{"compound": "NbWSi4", "space_group": "P21/m", "system": "(0 1 0) slab, 9.1 Å thin film", "method": "DFT-PBE", "remark": "doubtful: it includes the strain energy of another functional's geometry", "surface energy per unit area [J/m2]": 2.10}
{"compound": "rutile-type SiO2", "system": "(1 0 0) slab, 4.2 Å thin film", "method": "DFT-PBE", "remark": "doubtful: it includes the strain energy of another functional's geometry", "surface energy per unit area [J/m2]": 1.03, "lab value": "SiO2 (amorphous): mean surface energy 0.27 J/m² (surface enthalpy)"}
{"compound": "L12 Pt3Ni", "space_group": "Pm-3m", "system": "(1 1 1) slab, 9.0 Å thin film", "method": "MEAM (force field)", "remark": "not the ground state", "surface energy per unit area [J/m2]": 1.68}
{"compound": "TaVN2", "space_group": "P-6m2", "system": "(11-20) slab, 5.7 Å thin film", "method": "DFT-PBEsol", "remark": "doubtful: it includes the strain energy of another functional's geometry", "surface energy per unit area [J/m2]": 3.37}
{"compound": "Li3As", "space_group": "Pm-3m", "system": "(1 1 1) slab, 11.4 Å thin film", "method": "RPBE", "remark": "doubtful: it includes the strain energy of another functional's geometry", "surface energy per unit area [J/m2]": 0.37}
{"compound": "Mg3Au", "space_group": "P63/mmc", "system": "(0001) slab, 12.9 Å thin film", "method": "DFT-PBE", "surface energy per unit area [J/m2]": 0.87}
{"compound": "Zr3MoC4", "space_group": "C2/m", "system": "(0 1 0) slab, 4.9 Å thin film", "method": "PET-OMAD-S (machine-learned potential)", "surface energy per unit area [J/m2]": 3.24}
{"compound": "In2GaSbAs2", "space_group": "P3m1", "system": "(11-20) slab, 8.6 Å thin film", "method": "PET-OMat-S (machine-learned potential)", "surface energy per unit area [J/m2]": 0.34}
{"compound": "quartz-type GeO2", "system": "(0001) slab, 5.6 Å thin film", "method": "DFT-PBE", "remark": "doubtful: it includes the strain energy of another functional's geometry", "surface energy per unit area [J/m2]": 1.68}
{"compound": "ordered WGe0.5Si1.5", "space_group": "Amm2", "system": "(0 1 0) slab, 9.1 Å thin film", "method": "DFT-PBE", "remark": "doubtful: it includes the strain energy of another functional's geometry", "surface energy per unit area [J/m2]": 2.09}
{"compound": "PtIrGeSi", "space_group": "Pmn21", "system": "(1 0 0) slab, 7.2 Å thin film", "method": "PET-OMAD-S (machine-learned potential)", "surface energy per unit area [J/m2]": 1.81}
{"compound": "GaAs", "space_group": "R-3m", "system": "(0001) surface, 6.7 Å film", "method": "DFT-r2SCAN", "surface energy per unit area [J/m2]": 0.74, "lab value": "GaAs (zinc-blende, F-43m): surface energy 0.86 J/m² ((110) face)"}
{"compound": "ordered TaAs0.5P0.5", "space_group": "Imm2", "system": "(0 1 0) slab, 3.4 Å thin film", "method": "CHGNet 0.3.0 (machine-learned potential)", "surface energy per unit area [J/m2]": 1.38}
{"compound": "TiNbO4", "space_group": "I-4m2", "system": "(100) surface, 3.9 Å film", "method": "SevenNet-l3i5 (machine-learned potential)", "surface energy per unit area [J/m2]": 0.54}
{"compound": "MoRu", "space_group": "P-6m2", "system": "(11-20) surface, 9.6 Å film", "method": "DFT-PBEsol", "surface energy per unit area [J/m2]": 2.98}
{"compound": "PdNiSi4", "space_group": "R-3m", "system": "(11-20) slab, 7.9 Å thin film", "method": "DFT-PBEsol", "surface energy per unit area [J/m2]": 1.08}
{"compound": "LiPd2Sb", "space_group": "Fm-3m", "system": "(1 1 0) slab, 9.0 Å thin film", "method": "DFT-r2SCAN", "remark": "doubtful: it includes the strain energy of another functional's geometry", "surface energy per unit area [J/m2]": 0.77}
{"compound": "Ta2BP", "space_group": "R-3m", "system": "(11-20) slab, 10.0 Å thin film", "method": "r2SCAN+rVV10", "surface energy per unit area [J/m2]": 2.84}
{"compound": "Cu2Sb", "space_group": "P4/nmm", "system": "(1 0 0) slab, 7.9 Å thin film", "method": "DFT-PBEsol", "surface energy per unit area [J/m2]": 1.00}
{"compound": "β-Si3N4", "system": "(0001) slab, 5.9 Å thin film", "method": "PET-OMAD-S (machine-learned potential)", "surface energy per unit area [J/m2]": 2.75, "lab value": "Si3N4 (phase not stated): mean surface energy 1.8 J/m² (powder, clean, not oxidised)"}
{"compound": "HfMoCN", "space_group": "P3m1", "system": "(11-20) slab, 7.4 Å thin film", "method": "DFT-PBE", "remark": "doubtful: it includes the strain energy of another functional's geometry", "surface energy per unit area [J/m2]": 2.66}
{"compound": "ordered Hg0.5Zn0.5S", "space_group": "P3m1", "system": "(11-20) slab, 7.9 Å thin film", "method": "AM05", "remark": "doubtful: it includes the strain energy of another functional's geometry", "surface energy per unit area [J/m2]": 0.24}
{"compound": "WMoN2", "space_group": "P3m1", "system": "(11-20) surface, 5.8 Å film", "method": "DFT-PBEsol", "surface energy per unit area [J/m2]": 1.59}
{"compound": "scheelite-type BaWO4", "space_group": "I41/a", "system": "(0 0 1) slab, 12.9 Å thin film", "method": "rSCAN", "remark": "doubtful: it includes the strain energy of another functional's geometry", "surface energy per unit area [J/m2]": 0.44}